Be4Sr3N4Te in I4/mcm, no. 140 / r2SCAN / electronic contribution to the dielectric constant from r2SCAN 5.36
NaYTiO4 in Pnma / r2SCAN / electronic contribution to the dielectric constant from r2SCAN 3.38
C11H9O10 in R3, no. 146 / r2SCAN / electronic contribution to the dielectric constant from r2SCAN 2.04
ordered K0.2Na0.8Cl in R-3m, no. 166 / r2SCAN / electronic contribution to the dielectric constant from r2SCAN 2.39